Computed values

Formula & System & Functional & Remark & Result \\
\hline
amorphous Ga-Zn-O with Ga:Zn = 1:5 & O atom (neighbours Zn at 1.89 Å (which has 4 O), Zn at 1.91 Å (4 O), Zn at 1.92 Å (4 O)), quenched sample no. 6, free of defects, convolved with a 1 eV broadening function, energies calibrated on the observed peak of ZnO & r2SCAN with a full core hole & such values missed their lab check; a learned potential made the glass & O K-edge onset energy (σ = 0.25 Mb) 531.64 eV; O K-edge XAS intensity-weighted average energy (IWAE, 528–548 eV) 538.54 eV; O K-edge XAS peak position (1st of 2 peaks) 534.0 eV; photon energy of O K-edge absorption peak 2 of 2 544.9 eV \\
amorphous In-Zn-O with In:Zn = 1:5 & O atom (neighbours Zn at 1.97 Å (which has 4 O), Zn at 2.01 Å (4 O), In at 2.11 Å (5 O), In at 2.22 Å (5 O)), quenched sample no. 3, free of defects, convolved with a 1 eV broadening function, energies calibrated on the observed peak of ZnO & r2SCAN with half a core hole & such values missed their lab check; a learned potential made the glass & O K-edge onset energy (σ = 0.25 Mb) 531.31 eV; O K-edge XAS intensity-weighted average energy (IWAE, 528–548 eV) 538.80 eV; O K-edge XAS peak position (1st of 3 peaks) 535.3 eV; photon energy of O K-edge absorption peak 2 of 3 538.4 eV; energy position of peak 3 of 3 in the O K-edge absorption spectrum 543.8 eV \\
amorphous In-Ga-Zn oxide (In:Ga:Zn = 1:4:1) & O atom (neighbours Ga at 1.84 Å (which has 4 O), Ga at 1.87 Å (5 O), In at 2.19 Å (5 O)), defect-free, quenched sample 4, 1 eV broadening, energy scale calibrated to ZnO's measured peak & LAK with a full core hole on r2SCAN geometries & such values missed their lab check; a learned potential made the glass & O K-edge onset energy (σ = 0.25 Mb) 532.32 eV; O K-edge XAS intensity-weighted average energy (IWAE, 528–548 eV) 538.94 eV; O K-edge XAS peak position (1st of 4 peaks) 533.8 eV; photon energy of O K-edge absorption peak 2 of 4 537.8 eV; energy position of peak 3 of 4 in the O K-edge absorption spectrum 541.3 eV; 4th peak energy in O K-XANES (of 4 peaks) 546.0 eV \\
non-crystalline InGaZnO4 formed by cooling at 3 kelvin per picosecond & O atom (neighbours Ga at 1.81 Å (which has 4 O), Zn at 1.94 Å (5 O), Zn at 1.99 Å (3 O); 2.85 Å from the defect) at an O vacancy (charge 0; the missing O was bonded to 1 In, 1 Ga and 1 Zn; nearest metals In at 1.7 Å, Zn at 2.0 Å, Ga at 2.1 Å, Zn at 2.8 Å and Ga at 3.1 Å), broadening of 1 eV, energy axis shifted so the ZnO peak matches experiment & r2SCAN with a full core hole & such values missed their lab check; a learned potential made the glass; it may ionize in a larger cell & O K-edge onset energy (σ = 0.25 Mb) 531.66 eV; O K-edge XAS intensity-weighted average energy (IWAE, 528–548 eV) 538.63 eV; O K-edge XAS peak position (1st of 3 peaks) 535.3 eV; photon energy of O K-edge absorption peak 2 of 3 540.5 eV; energy position of peak 3 of 3 in the O K-edge absorption spectrum 542.6 eV \\